Computed values

* SrLaIr4Ge4 in P4/mmm: vdW-DF2 density of states within about 0.4 eV of the Fermi energy 0.391 states/eV per atom